Compound, System, Functional, Mean bond length from Ca to the ligand's carboxyl O [Å], Mean bond length from Ca to hydroxide [Å], Mean bond length from Ca to water [Å], Number of hydrogen bonds donated to the outer waters, Number of hydrogen bonds accepted from the outer waters
aqueous-phase [Ca(C2H3O2)(OH)(H2O)4], "capped octahedral, singlet, ligand bound by 2 carboxyl O; ligand, in any protonation state: acetate", B3LYP-D4/C-PCM with 12 explicit outer waters, 2.513, 2.324, 2.455, 8, 7